Simulation summary

1. tantalum at the (101̄2)[12̄10] symmetric tilt grain boundary in hcp ruthenium, replacing Ru at the most open boundary site, coverage of one solute atom per 0.69 nm²: r2SCAN meta-GGA (remark: this method missed its lab check) segregation energy from a substitutional site in bulk Ru (negative if bound) -0.51 eV